First-principles data

[DD-RSH-CAM] rhombohedral lithium niobate in No. 161, Nb-site Pt (remark: this charge state isn't settled): distance from the Pt atom to its nearest neighbour, O (charge +1) = 1.93 Å, displacement of the Pt atom from the lattice site (charge +1) = 0.23 Å, distance from the Pt atom to its nearest neighbour, O (charge 0) = 1.92 Å, displacement of the Pt atom from the lattice site (charge 0) = 0.19 Å, distance from the Pt atom to its nearest neighbour, O (charge -1) = 1.98 Å, displacement of the Pt atom from the lattice site (charge -1) = 0.17 Å